Simulation summary

hexagonal HfPtZn (P-62m); DFT (PBEsol); second-order elastic constant C33: 176.5 GPa; second-order elastic constant C44: 78.34 GPa; Voigt-Reuss-Hill Poisson ratio ν_VRH: 0.352
rhombohedral Au₆Cu₇ (R-3m); hybrid DFT (HSE06) (remark: doubtful: it includes the strain energy of another functional's geometry); heat of formation: -0.01 eV atom⁻¹
trigonal Pt₂AuAg₃(0001) surface (P-3m1), 14.1 Å thick film; r2SCAN+D3(BJ); surface energy: 1.48 J/m^2
Mg4Cd4S4TeSe3 (I4/mmm); hybrid DFT (HSE06) (remark: doubtful: the cell and its end members may not have kept one structure); ΔH_mix relative to MgCdSSe (P4/mmm) and MgCdSTe (P4/mmm): 6.948 meV atom⁻¹
tetragonal YCu₂Ga₂(100) surface (P4/nmm), 8.1 Å thick film; mBEEF; vacuum work function: 4.22 eV
monoclinic Co₂Zr₃Si₄ (C2/m), Sc_Zr (13-fold site), substituted fraction x = 1/9; PET-OMAD-S (machine-learned potential); substitutional energy: 0.04 eV
Hg3ZnS2Se2 (Pmm2), neutral Zn vacancy, 32-atom cell, from the pure elements; hybrid DFT (HSE06) (remark: doubtful: it includes the strain energy of another functional's geometry); formation enthalpy: 4.06 eV
tetragonal Cu₂Al₅ (I4/mmm); MACE-MPA-0 (machine-learned potential); atomic volume: 14.9 A^3/atom